First-principles data

Formula; Space group; System; Theory; Remark; Result
(CH₃)₂NNH₂(ads) → CH₃N(CH₂)NH₂(ads) + H(ads) on Ru(0001) with 1.3 nm⁻² of preadsorbed 2,3-dimethylbutadiene; -; 1.59 nm² cell, dmbd: 2,3-dimethylbutadiene; rev-vdW-DF2; this method missed its lab check on clean surfaces' barriers; E_a from the adsorbed reactant 0.62 eV
CaF₂; Fm3̄m; interstitial tantalum, in the most stable geometry along its diffusion pathway; PBEsol; "the supercell may bias an open shell's anisotropy; not checked against measurements"; "lowest principal value of the elastic dipole tensor for q = +2, E_F = E_VBM (positive = expansive) 10.7 eV; middle of the three eigenvalues of the elastic dipole P, charge state q = +2, Fermi level pinned at the VBM, P > 0 for expansion 10.7 eV; maximum eigenvalue of the elastic dipole tensor P_ij for q = +2 and E_F = E_VBM (positive = expansive) 11.9 eV"
o-ZrO₂ (Pca2₁, polar); -; (011) film, +3% biaxial strain, homogeneous switching via the tetragonal phase; r2SCAN+rVV10; "this method missed its lab check; the tetragonal structure is distorted; real films switch at far lower fields"; "intrinsic coercive field for forward switching, from the steepest slope of the energy path 8.8 MV/cm; E_c (intrinsic, max. path slope, backward) 8.8 MV/cm"
amorphous In-Ga oxide (In:Ga = 3:1); -; "O atom (neighbours Ga at 1.91 Å (which has 5 O), In at 2.07 Å (5 O), In at 2.17 Å (5 O); 2.17 Å from the defect) at an O vacancy (charge 0; the missing O was bonded to 3 In and 1 Ga; nearest metals In at 1.8 Å, In at 2.0 Å, Ga at 2.1 Å, In at 2.7 Å and Ga at 3.7 Å)"; HSE06 on r2SCAN geometries; "such values missed their lab check; a learned potential made the glass; it may ionize in a larger cell"; "¹⁷O quadrupole coupling C_Q (eQV_zz/h) 6.60 MHz; asymmetry parameter η of the electric field gradient tensor 0.27"